Computed values

| Crystal | Case | Functional | Remark | Result |
|---|---|---|---|---|
| amorphous Ga-Zn oxide (Ga:Zn = 1:1) | O atom (neighbours Ga at 1.80 Å (which has 4 O), Ga at 1.81 Å (3 O); 3.43 Å from the defect) at an O vacancy holding one H (charge 0; as H on metal; the missing O was bonded to 1 Ga and 3 Zn; nearest metals Zn at 1.7 Å, Zn at 2.0 Å, Ga at 2.2 Å, Zn at 2.7 Å and Ga at 3.3 Å) | LAK on r2SCAN geometries | a learned potential made the glass; this form is never the stable one in HSE06 | net s spin on the atom (in its PAW sphere) 0.004 electrons; net p spin on the atom (in its PAW sphere) 0.100 electrons |
| amorphous InGaZnO<sub>4</sub> quenched at 3 K/ps | In atom (neighbours O at 2.07, 2.10, 2.11, 2.16 and 2.17 Å; nearest metal Zn at 3.01 Å; 4.92 Å from the defect) at an O vacancy (charge +1; the missing O was bonded to 2 In and 1 Ga; nearest metals Ga at 1.7 Å, In at 1.9 Å, In at 2.4 Å, Zn at 3.2 Å and Zn at 3.3 Å) | HSE06 on r2SCAN geometries | a learned potential made the glass; this form is never the stable one in HSE06 | net s spin on the atom (in its PAW sphere) 0.002 electrons; net p spin on the atom (in its PAW sphere) 0.003 electrons; net d spin on the atom (in its PAW sphere) 0.002 electrons |
| amorphous In-Ga-Zn-O (In:Ga:Zn = 1:1:4) | Zn atom (neighbours O at 1.92, 2.04, 2.08 and 2.11 Å; nearest metal Zn at 2.76 Å; 1.85 Å from the defect) at an O vacancy (charge +1; the missing O was bonded to 4 Zn; nearest metals Zn at 1.8 Å, Zn at 1.9 Å, Zn at 2.0 Å, Zn at 3.0 Å and Zn at 3.3 Å) | r2SCAN | a learned potential made the glass; it may ionize in a larger cell; this form is never the stable one in HSE06 | net s spin on the atom (in its PAW sphere) 0.006 electrons; net p spin on the atom (in its PAW sphere) 0.007 electrons; net d spin on the atom (in its PAW sphere) 0.010 electrons |
| amorphous In-Ga-Zn-O (In:Ga:Zn = 4:2:3) | O atom (neighbours Ga at 1.84 Å (which has 3 O), Zn at 1.97 Å (4 O), In at 2.11 Å (5 O), In at 2.63 Å (6 O); 2.82 Å from the defect) at an O vacancy (charge +1; the missing O was bonded to 1 In, 1 Ga and 1 Zn; nearest metals Ga at 1.7 Å, In at 2.0 Å, Zn at 2.3 Å, In at 3.2 Å and Zn at 3.4 Å) | HSE06 on r2SCAN geometries | a learned potential made the glass; this form is never the stable one in HSE06 | net s spin on the atom (in its PAW sphere) 0.003 electrons; net p spin on the atom (in its PAW sphere) 0.051 electrons |
| amorphous In-Ga-Zn oxide (In:Ga:Zn = 1:3:2) | O atom (neighbours Ga at 1.83 Å (which has 3 O), Ga at 1.87 Å (4 O), Zn at 1.99 Å (4 O); 2.79 Å from the defect) at an O vacancy (charge +1; the missing O was bonded to 3 Ga; nearest metals Ga at 1.7 Å, Ga at 1.7 Å, Zn at 3.1 Å, Ga at 3.3 Å and Zn at 3.3 Å) | LAK on r2SCAN geometries | a learned potential made the glass; this form is never the stable one in HSE06 | net s spin on the atom (in its PAW sphere) 0.004 electrons; net p spin on the atom (in its PAW sphere) 0.054 electrons |
| amorphous In-Ga-Zn-O (In:Ga:Zn = 2:1:2) | In atom (neighbours O at 2.10, 2.12, 2.12, 2.23, 2.28 and 2.46 Å; nearest metal Ga at 2.93 Å; 5.3 Å from the defect) at an O vacancy (charge +1; the missing O was bonded to 2 In and 1 Ga; nearest metals In at 1.7 Å, In at 2.1 Å, Ga at 2.1 Å, Ga at 3.2 Å and Zn at 3.4 Å) | HSE06 on r2SCAN geometries | a learned potential made the glass; it may ionize in a larger cell; this form is never the stable one in HSE06 | net s spin on the atom (in its PAW sphere) 0.003 electrons; net p spin on the atom (in its PAW sphere) 0.001 electrons; net d spin on the atom (in its PAW sphere) 0.001 electrons |
| amorphous Ga<sub>2</sub>O<sub>3</sub> (a-Ga<sub>2</sub>O<sub>3</sub>) | O atom (neighbours Ga at 1.84 Å (which has 4 O), Ga at 1.92 Å (5 O), Ga at 1.93 Å (3 O); 2.7 Å from the defect) at an O vacancy (charge +1; the missing O was bonded to 3 Ga; nearest metals Ga at 1.9 Å, Ga at 2.3 Å, Ga at 2.5 Å, Ga at 2.7 Å and Ga at 2.9 Å) | HSE06 on r2SCAN geometries | a learned potential made the glass; the structure isn't a minimum in HSE06; this form is never the stable one in HSE06 | net s spin on the atom (in its PAW sphere) 0.014 electrons; net p spin on the atom (in its PAW sphere) 0.048 electrons |
| amorphous In-Ga-Zn oxide (In:Ga:Zn = 5:1:3) | O atom (neighbours Zn at 2.08 Å (which has 4 O), In at 2.17 Å (4 O), In at 2.22 Å (5 O), In at 2.35 Å (5 O); 2.0 Å from the defect) at an O vacancy (charge +1; the missing O was bonded to 4 In; nearest metals In at 1.9 Å, In at 2.1 Å, In at 2.1 Å, In at 2.5 Å and Zn at 3.2 Å) | HSE06 on r2SCAN geometries | a learned potential made the glass; the structure isn't a minimum in HSE06; it may ionize in a larger cell; this form is never the stable one in HSE06 | net s spin on the atom (in its PAW sphere) 0.010 electrons; net p spin on the atom (in its PAW sphere) 0.050 electrons |
| amorphous In-Ga-Zn-O (In:Ga:Zn = 1:1:2) | O atom (neighbours Zn at 1.94 Å (which has 3 O), Ga at 1.97 Å (4 O), Zn at 2.00 Å (4 O), Zn at 2.06 Å (4 O); 2.47 Å from the defect) at an O vacancy (charge +1; the missing O was bonded to 2 In and 2 Zn; nearest metals Zn at 1.8 Å, In at 2.2 Å, In at 2.5 Å, Zn at 2.6 Å and Ga at 3.3 Å) | HSE06 on r2SCAN geometries | a learned potential made the glass; this form is never the stable one in HSE06 | net s spin on the atom (in its PAW sphere) 0.006 electrons; net p spin on the atom (in its PAW sphere) 0.029 electrons |
| amorphous In-Ga-Zn oxide (In:Ga:Zn = 1:3:6) | Zn atom (neighbours O at 1.94, 2.04, 2.06 and 2.16 Å; nearest metal Ga at 3.02 Å; 4.23 Å from the defect) at an O vacancy (charge +1; the missing O was bonded to 1 Ga and 2 Zn; nearest metals Ga at 1.6 Å, Zn at 1.7 Å, Zn at 2.6 Å, Ga at 3.0 Å and Zn at 3.7 Å) | HSE06 on r2SCAN geometries | a learned potential made the glass; this form is never the stable one in HSE06 | net s spin on the atom (in its PAW sphere) 0.001 electrons; net p spin on the atom (in its PAW sphere) 0.000 electrons; net d spin on the atom (in its PAW sphere) 0.001 electrons |
| amorphous In-Ga-Zn oxide (In:Ga:Zn = 1:4:1) | O atom (neighbours Zn at 1.98 Å (which has 4 O), Zn at 1.98 Å (5 O), Ga at 2.13 Å (5 O), In at 2.24 Å (5 O); 3.35 Å from the defect) at an O vacancy (charge +1; the missing O was bonded to 1 In, 1 Ga and 1 Zn; nearest metals Ga at 1.7 Å, In at 2.0 Å, Zn at 2.5 Å, Ga at 3.2 Å and Ga at 3.5 Å) | LAK on r2SCAN geometries | a learned potential made the glass; this form is never the stable one in HSE06 | net s spin on the atom (in its PAW sphere) 0.005 electrons; net p spin on the atom (in its PAW sphere) 0.064 electrons |
| amorphous InZnO_x (In/Zn = 1/2) | Zn atom (neighbours O at 1.96, 2.00, 2.02 and 2.06 Å; H at 1.80 Å; nearest metal In at 3.01 Å; 1.8 Å from the defect) at interstitial H (charge 0; as H on metal; nearest metals Zn at 1.7 Å, Zn at 1.8 Å, Zn at 2.9 Å, In at 3.1 Å and Zn at 3.2 Å) | r2SCAN | a learned potential made the glass; this form is never the stable one in HSE06 | net s spin on the atom (in its PAW sphere) -0.008 electrons; net p spin on the atom (in its PAW sphere) 0.000 electrons; net d spin on the atom (in its PAW sphere) 0.056 electrons |
| amorphous Ga-Zn oxide (Ga:Zn = 1:2) | Zn atom (neighbours O at 1.90, 1.97, 2.03 and 2.08 Å; nearest metal Zn at 2.99 Å; 3.94 Å from the defect) at interstitial H (charge 0; as H on metal; nearest metals Zn at 1.7 Å, Zn at 1.8 Å, Zn at 1.9 Å, Zn at 2.8 Å and Zn at 3.5 Å) | HSE06 on r2SCAN geometries | a learned potential made the glass; the structure isn't a minimum in HSE06; this form is never the stable one in HSE06 | net s spin on the atom (in its PAW sphere) -0.002 electrons; net p spin on the atom (in its PAW sphere) 0.003 electrons; net d spin on the atom (in its PAW sphere) 0.006 electrons |
| amorphous In-Ga-Zn-O (In:Ga:Zn = 2:1:1) | In atom (neighbours O at 2.01, 2.07, 2.07 and 2.25 Å; nearest metal Zn at 3.16 Å; 2.31 Å from the defect) at an O vacancy (charge +1; the missing O was bonded to 1 In, 1 Ga and 1 Zn; nearest metals Ga at 1.6 Å, In at 2.3 Å, Zn at 2.6 Å, Ga at 3.4 Å and Zn at 3.5 Å) | LAK on r2SCAN geometries | a learned potential made the glass; this form is never the stable one in HSE06 | net s spin on the atom (in its PAW sphere) 0.006 electrons; net p spin on the atom (in its PAW sphere) 0.017 electrons; net d spin on the atom (in its PAW sphere) 0.011 electrons |
| amorphous In-Ga-Zn-O (In:Ga:Zn = 1:2:1) | O atom (neighbours Ga at 1.82 Å (which has 4 O), Zn at 1.99 Å (4 O), In at 2.16 Å (4 O); 3.06 Å from the defect) at an O vacancy (charge +1; the missing O was bonded to 1 In and 2 Ga; nearest metals Ga at 1.7 Å, In at 1.8 Å, Ga at 2.8 Å, Zn at 3.3 Å and Ga at 3.4 Å) | r2SCAN | a learned potential made the glass; this form is never the stable one in HSE06 | net s spin on the atom (in its PAW sphere) 0.005 electrons; net p spin on the atom (in its PAW sphere) 0.075 electrons |
| amorphous In-Ga-Zn-O (In:Ga:Zn = 5:1:6) | H atom (neighbours Zn at 1.75 Å (which has 3 O), Zn at 1.87 Å (4 O), In at 2.24 Å (3 O); nearest O at 2.48 and 2.60 Å) at an O vacancy holding one H (charge 0; as H on metal; the missing O was bonded to 2 In and 2 Zn; nearest metals Zn at 1.9 Å, Zn at 2.1 Å, In at 2.1 Å, In at 2.3 Å and In at 3.7 Å) | r2SCAN | a learned potential made the glass; this form is never the stable one in HSE06 | net s spin on the atom (in its PAW sphere) 0.082 electrons |
| amorphous InZnO_x (In/Zn = 1/3) | H atom (neighbours Zn at 1.68 Å (which has 4 O), Zn at 2.00 Å (5 O), Zn at 2.24 Å (4 O); nearest O at 2.14 and 2.21 Å) with the most spin in its sphere at interstitial H (charge 0; as H on metal; nearest metals Zn at 1.7 Å, Zn at 2.0 Å, Zn at 2.2 Å, Zn at 2.7 Å and Zn at 2.8 Å) | r2SCAN | a learned potential made the glass; the structure isn't a minimum in HSE06; this form is never the stable one in HSE06 | net s spin on the atom (in its PAW sphere) 0.206 electrons |
| amorphous In-Ga-Zn-O (In:Ga:Zn = 2:3:1) | In atom (neighbours O at 2.09, 2.12, 2.19 and 2.39 Å; nearest metal Zn at 2.77 Å; 1.88 Å from the defect) with the most spin in its sphere at an O vacancy (charge +1; the missing O was bonded to 2 In, 1 Ga and 1 Zn; nearest metals Zn at 1.6 Å, In at 1.9 Å, In at 2.4 Å, Ga at 2.6 Å and Ga at 3.7 Å) | r2SCAN | a learned potential made the glass; it may ionize in a larger cell; this form is never the stable one in HSE06 | net s spin on the atom (in its PAW sphere) 0.169 electrons; net p spin on the atom (in its PAW sphere) 0.078 electrons; net d spin on the atom (in its PAW sphere) 0.001 electrons |
| amorphous In-Ga-Zn-O (In:Ga:Zn = 3:1:1) | O atom (neighbours Zn at 1.91 Å (which has 4 O), Zn at 1.99 Å (4 O), Zn at 2.08 Å (4 O), In at 2.27 Å (6 O); 2.49 Å from the defect) at an O vacancy holding two H (charge +1; as two H on metals; the missing O was bonded to 1 In and 3 Zn; nearest metals Zn at 2.0 Å, Zn at 2.1 Å, In at 2.2 Å, Zn at 2.8 Å and Zn at 3.3 Å) | HSE06 on r2SCAN geometries | a learned potential made the glass; the structure isn't a minimum in HSE06; this form is never the stable one in HSE06 | net s spin on the atom (in its PAW sphere) 0.003 electrons; net p spin on the atom (in its PAW sphere) 0.133 electrons |
| amorphous In-Ga-Zn-O (In:Ga:Zn = 2:1:3) | In atom (neighbours O at 2.07, 2.16, 2.26, 2.29 and 2.60 Å; nearest metal Zn at 2.97 Å; 1.76 Å from the defect) with the most spin in its sphere at an O vacancy (charge +1; the missing O was bonded to 2 In and 2 Zn; nearest metals In at 1.8 Å, Zn at 1.8 Å, Zn at 2.4 Å, In at 2.4 Å and Zn at 3.7 Å) | LAK on r2SCAN geometries | a learned potential made the glass; it may ionize in a larger cell; this form is never the stable one in HSE06 | net s spin on the atom (in its PAW sphere) 0.117 electrons; net p spin on the atom (in its PAW sphere) 0.085 electrons; net d spin on the atom (in its PAW sphere) 0.003 electrons |
| amorphous InGaO_x (In/Ga = 1/5) | In atom (neighbours O at 2.12, 2.14, 2.17, 2.24 and 2.45 Å; nearest metal Ga at 3.09 Å; 2.21 Å from the defect) with the most spin in its sphere at an O vacancy (charge +1; the missing O was bonded to 2 In and 2 Ga; nearest metals Ga at 2.1 Å, In at 2.2 Å, In at 2.2 Å, Ga at 2.6 Å and Ga at 3.1 Å) | LAK on r2SCAN geometries | a learned potential made the glass; this form is never the stable one in HSE06 | net s spin on the atom (in its PAW sphere) 0.066 electrons; net p spin on the atom (in its PAW sphere) 0.037 electrons; net d spin on the atom (in its PAW sphere) 0.006 electrons |